Calculated properties

DFT-LDA predicts that Bi6Te7S (Cm) (remark: doubtful: it includes the strain energy of another functional's geometry) has an energy of mixing from Bi3Te4 and Bi3S4 in the R-3m structure of 20.74 meV/atom.